Computed values

When a PtNiSi2(010) slab (space group Pmc2_1) (5.9 Å film) is calculated with DFT-PBEsol, the E_vac − EF is 4.64 eV.